Simulation summary

According to r2SCAN on HSE06 geometries, the vacancy–gallium complex (V_{O}–Ga_{Al}) in sapphire (aluminium oxide) (charge -1, spin 1/2, about C1 symmetry, nucleus: O with 3 Al at 1.82 to 1.91 Å and 1 Ga at 2.18 Å, 2.18 Å from the atom with the most spin) has a CQ(¹⁷O) of 1.77 MHz and a spin density integrated over the atom's Voronoi cell of 0.028 electrons. At the r2SCAN with half a core hole level, an O atom (neighbours Ga at 1.86 Å (which has 4 O), Zn at 2.00 Å (3 O), Zn at 2.06 Å (4 O), In at 2.32 Å (6 O)) in low-density amorphous structure of InGaZnO4 at 4.75 grams per cubic centimetre (melt-quench model no. 8, without defects, 1 eV smearing, energy calibration from the experimental ZnO peak position) (remark: such values missed their lab check; a learned potential made the glass) shows a photon energy at which the O K-edge absorption cross section first reaches 0.25 Mb of 532.06 eV, a normalized first moment of the O K-edge XAS spectrum over 528–548 eV of 538.87 eV and an O K-edge absorption peak energy (single peak) of 538.2 eV. According to transition-state theory with Eckart tunneling on r2SCAN-D4//ωB97X-D3(BJ), the ligand-exchange pathway from AlH(CH3)2 + BBr3 to AlH(CH3)Br + BBr2CH3 in the gas phase (remark: not checked against measurements; overstated, as the saddle lies below the reactants) has a base-10 logarithm of the limiting high-pressure rate constant k∞ in cm³ molecule⁻¹ s⁻¹ at 100 °C of -15.8, a base-10 logarithm of the limiting high-pressure rate constant k∞ in cm³ molecule⁻¹ s⁻¹ at 200 °C of -15.6, a base-10 logarithm of the limiting high-pressure rate constant k∞ in cm³ molecule⁻¹ s⁻¹ at 300 °C of -15.4 and a base-10 logarithm of the limiting high-pressure rate constant k∞ in cm³ molecule⁻¹ s⁻¹ at 400 °C of -15.3. According to r2SCAN+rVV10, a 5-atom Pd cluster on monolayer 1T-PtSe2 (unreacted with the surface) (remark: this method missed its lab check; rests on an intact structure that is metastable against reacting with the surface) has an E_upright/heaped − E_flat of 0.11 eV. According to HSE06 (partly with r2SCAN force constants) + T-matrix and Boltzmann transport, a potassium-for-silicon substitution (K_{Si}) in β-trisilicon tetranitride [P63/m] (orientationally averaged, -3 charge state, K displaced on relaxation into an interstitial–vacancy-like pair, without phonon–carrier scattering) (remark: the same calculation in r2SCAN missed its lab check on dopants that give free carriers; the defect's scattering is probably a little low; this method makes the pure crystal's conductivity far too high; a defect's relative effect may be much too large; rough, as a distortion around the defect is nearly unstable) has a concentration of defects at which the phonon thermal conductivity at room temperature falls by 10% of 3.8e+18 per cm³ and a concentration of defects at which the phonon thermal conductivity at room temperature falls by 50% of 4.9e+19 per cm³. At the ωB97X-D3(BJ) level, the transition state of the gas-phase abstraction Ru(chd)(CO)3 + Br → Ru(cyclo[CH2CHCHCHCHCH])(CO)3 + HBr (doublet path; chd: 1,3-cyclohexadiene) shows a magnitude of the imaginary wavenumber of 362 cm-1, a Hirshfeld fragment charge (first reactant) of 0.25 e and a net spin population (α − β) on the first reactant moiety of 0.74. According to GGA-PBEsol, diffusion of Co along the fcc Ir Σ5 (310)[001] symmetric tilt GB (remark: the same calculation in r2SCAN missed its lab check) has a Co interstitial(cy) migration barrier along [001] of 1.39 eV and a Co interstitial(cy) migration barrier along [1-30] of 1.87 eV. According to PBEsol on r2SCAN geometries, interstitial H (1.8 Å into the monoclinic HfO2(001) from the electrode's outer plane; nearest its centre are H at 0.0 Å, Ta at 1.9 Å and Hf at 2.0 Å) in a stack of TaN(001)/m-HfO2(001)/TaN(001) MIM structure (remark: atoms' shifts narrowly missed their lab check; one small model of the interface; the stack has a lower, rebuilt form) has a defect-induced initial-state Ta 4f core-level shift for one atom 1.9 Å from the defect center of -0.09 eV, a defect-induced initial-state Hf 4f core-level shift for one atom 2.0 Å from the defect center of 0.05 eV, a defect-induced initial-state Hf 4f core-level shift for one atom 2.3 Å from the defect center of 0.33 eV, a defect-induced initial-state O 1s core-level shift for one atom 2.3 Å from the defect center of 0.05 eV, a defect-induced initial-state N 1s core-level shift for one atom 2.6 Å from the defect center of 0.05 eV and a defect-induced initial-state N 1s core-level shift for one atom 2.7 Å from the defect center of -0.71 eV. According to r2SCAN on HSE06 geometries, the niobium–lutetium complex (Nb_{Hf}–Lu_{Hf}) in monoclinic hafnium dioxide (charge -1, spin 1/2, about C1 symmetry, nucleus: O with 1 Hf at 2.01 Å, 1 Nb at 2.02 Å and 1 Lu at 2.25 Å, 2.02 Å from the atom with the most spin) (remark: in a test radical the isotropic part was over 25% off the all-electron value) has an isotropic ¹⁷O HFCC of -0.57 MHz and a ¹⁷O dipolar hyperfine coupling T (A∥ = a_iso + 2T) of -4.48 MHz. At the PBE0-D3(BJ)/SMD//B3LYP-D4 level, the cleavage of the Mo–O bond by aqueous OH⁻ in the MoO2(OH)-OMoO2OH cluster model of MoO3 (hydrolysis in 1 M etchant with 3 extra explicit solvent waters) (remark: this method missed its lab check; includes the metal's uptake of water; the metal may hold too few waters; forms with a further bridge, which can be much lower, were left out) shows a free energy of the pre-reaction complex with respect to the isolated reactants at 25 °C of -87.8 kJ mol⁻¹. At the optB86b-vdW on r2SCAN geometries level, a calcium-for-ruthenium substitution (Ca_{Ru}) in Al3 Ru2 [I4/mmm] (remark: not checked against measurements) shows a Ca impurity formation energy, referenced to bulk Ca and bulk Ru of 3.23 eV. At the HSE level, the nitrogen–fluorine complex (N_{O}–F_{O}) in periclase (magnesia) (charge +1, spin 1/2, about C2 symmetry, nucleus: O with 6 Mg at 2.09 to 2.11 Å, 3.02 Å from the atom with the most spin, mean of 2 alike) shows a ¹⁷O principal hyperfine coupling constant (smallest in magnitude) of 0.77 MHz, a ¹⁷O HFC principal value Aii (second largest in magnitude) of 0.78 MHz, a largest-magnitude principal value of the ¹⁷O hyperfine tensor of -3.71 MHz and a core spin-polarisation contribution to A_iso(¹⁷O) of 0.98 MHz. At the ωB97X-D3(BJ) level, the reactant complex of the gas-phase abstraction Al(N(CH3)2)3 + NH2 → Al(CH3NCH2)(N(CH3)2)2 + NH3 (doublet spin state) shows a molar entropy at 298 K and 1 bar referenced to the isolated reactants of -133.5 J/(mol K), an Al–N bond length (additional bond between the reactants) of 1.80 angstrom, an Al-N Mayer bond order (extra bond between the reactants) of 1.11, a Hirshfeld fragment charge (first reactant) of 0.25 e and a net spin population (α − β) on the first reactant moiety of 1.00. According to r2SCAN+rVV10, the etch step *ZnCl + HCl(g) → *ZnCl-Cl + H (on 1 S) (HCl splitting its H-Cl bond; once the site has reacted with 1 HCl) on zb-ZnS(110), bare (1.22 nm² supercell) (remark: the saddle covers only a later part of the step) has an interatomic Zn-Cl distance in the activated complex (bond made by the reaction) of 2.35 angstrom, a chlorine-hydrogen distance in the transition-state geometry, for the bond that breaks of 1.58 angstrom and a lower limit of the imaginary vibrational frequency at the transition state of 149 cm-1. According to r2SCAN+rVV10, a 6-atom zinc cluster supported on monolayer SnS2 in the 1T phase (lowest-energy flat-lying configuration) (remark: the flat form isn't level) has a minimum intra-cluster Zn-Zn bond length of 2.35 angstrom, a d_min(S_surf) of 2.34 angstrom, a Q_Bader of the cluster of 2.22 e, a Hirshfeld net spin population N↑ − N↓ of the cluster of 0.0 μB and a metal–support adhesion energy of the whole cluster, with the free cluster held in its adsorbed shape (positive if bound) of 4.60 eV. According to GGA-PBEsol, layered hexagonal AlN co-doped with 12.5 cat% Li and 25 cat% Si, held flat (relaxed lattice parameters and positions (zero stress), one Al30Si12Li6N48 SQS, no configurational averaging) (remark: not checked against measurements) has a ΔE vs. wurtzite (B4) of 185.1 meV per formula unit. At the r2SCAN+rVV10 level, a surface N atom (bonded to 3 Ga, and to W of the adsorbate; 0.1 Å above the adsorbate-free surface's top heavy atom) beside intact adsorbed WF6 on bare, unpassivated (10-10) GaN (surface concentration Γ = 1.01 nm⁻²) (remark: partly dissociated, with a bond stretched by over 18%) shows a min. N-Ga bond distance of 1.99 angstrom, a longest N–Ga bond length of 2.04 angstrom and a substrate–adsorbate bond distance d(N–W) of 1.93 angstrom. According to RPBE//r2SCAN+rVV10, the etch step I2(g) → I (on a further Si) + I (on a further Si), with the surface's Si-Si parted, and Si-H formed (the first reaction of I2 near the Si-Si back bond of (*Si)(*SiH)2SiI) on H/Si(110) at a coverage of one H on every top-layer Si atom (cell area 1.25 nm²) (remark: r2SCAN+rVV10 missed its lab check on barriers; a lower path may exist; another bond may react more easily) has an intrinsic activation barrier (referenced to the adsorbed reactants) of 1.69 eV, a transition-state energy minus the sum of the isolated reactant energies of 1.67 eV and a backward activation energy Ea,b of 0.11 eV. According to r2SCAN-D4/SMD//B3LYP-D4, Si–Ge bond oxidation by aqueous H2O2/HCl in the SiH3-GeH3 cluster model of SiGe (extra explicit H2O: 3, etchant: 1 M and preassociated, oxidation: single-step) (remark: this method missed its lab check; ωB97M-V's barriers for Ge and SiGe are far above those from measured etch rates) has an effective activation Gibbs energy at 25 °C (maximum rise above the lowest preceding minimum, reactants included) of 97.5 kJ mol⁻¹ and a log10 of the Eyring rate constant per bond (s⁻¹) at 25 °C and 1 M preassociated etchant of -4.3. At the r²SCAN level, a Ga atom (bonded to 4 O; 3.80 Å from the defect) at an O vacancy (charge 0; the missing O was bonded to 3 Ga; nearest metals Ga at 1.5 Å, Ga at 1.6 Å, Ga at 2.3 Å, In at 3.5 Å and Ga at 3.7 Å) in indium gallium oxide (amorphous, 1 In per 5 Ga) (remark: not checked against measurements; a learned potential made the glass; with the core hole its sign may differ) shows a Ga 1s BE shift (initial state only) vs. mean Ga BE of the defect-free film of 0.43 eV and a defect-induced initial-state shift in the Ga 1s binding energy of the same atom of -0.12 eV. At the LAK ΔSCF on r2SCAN geometries level, an In atom (neighbours O at 2.00, 2.03, 2.05 and 2.12 Å; nearest metal Ga at 3.13 Å; 2.39 Å from the defect) at an O vacancy (charge +2; the missing O was bonded to 3 In and 1 Zn; nearest metals Zn at 2.1 Å, In at 2.3 Å, In at 2.4 Å, In at 2.6 Å and Ga at 3.8 Å) in amorphous In-Ga-Zn oxide (In:Ga:Zn = 3:1:1) (remark: not checked against measurements; a learned potential made the glass; without the cell's charged background, about 0.2 eV higher per unit of positive charge) shows a XPS chemical shift ΔEb of the In 3d level relative to its mean in the defect-free film of 0.84 eV. According to ωB97X-D3(BJ), gaseous VH(vinyl)3⁺ (triplet, rearranged, cation of: hydridotrivinylvanadium) has a Hirshfeld charge of the vanadium atom of 0.45 e and a Hirshfeld spin population on the V atom of 1.92. At the LC-ωPBE-D3(BJ)/SMD//B3LYP-D4 level, the hydrolysis of the Si–C bond of SiF3-CH3 (a low-k organosilicate cluster model) in aqueous solution (in water alone, 1 additional explicit solvent water, associative mechanism) (remark: this method missed its lab check) shows a free energy of the adduct intermediate relative to the isolated reactants at 25 °C of 32.8 kJ mol⁻¹ and a Gibbs energy at 25 °C of the second activated complex (Si–C bond scission and 2 hydrogen transfers) taking the separated reactants as zero of 160.8 kJ mol⁻¹. At the PBEsol on r2SCAN+rVV10 geometries level, a shorted capacitor of polar (Pca21) Hf0.5Zr0.5O2 (111) between Pt(111) electrodes (6 cation planes thick, ordered alloy, fcc Pt strained to fit the film, abrupt single-domain model, polarization counted from cubic fluorite, with 1/2 N added for each outermost cation at its top interface) (remark: not checked against measurements; an electrode reconstructed; such voltages were far off in lab checks, mostly with the wrong sign) shows a built-in potential difference at zero D field (electron SBH, top minus bottom) of 0.09 V.